Calculated properties

rhombohedral Li2TaNbO6 (R-3), point defect W_Nb, 1 out of 4
functional: GGA-PBEsol
remark: doubtful
total magnetic moment per cell: 0.006 Bohr magnetons
maximum spin magnetic moment on a single atom: 0.001 Bohr magnetons

orthorhombic FeCoB2(010) surface (Pmc2_1), film 7.9 angstroms in thickness
functional: GGA-PBEsol
density of states N(E) averaged over approximately E_F ± 0.2 eV: 0.778 states/eV per atom
near-E_F spin polarization: -48.48 %
maximum spin magnetic moment on a single atom: 2.443 Bohr magnetons

chalcopyrite CdSiAs2 (I-42d), (110) surface, 8.5 Å film
functional: GGA-PBE
electron affinity (EA): 4.26 eV
expt.: CdSiAs2 (chalcopyrite, I-42d): electron affinity 3.85 eV

TaNbC2 (P4/mmm)
functional: TPSS
density of states N(E) averaged over approximately E_F ± 0.4 eV: 0.333 states/eV per atom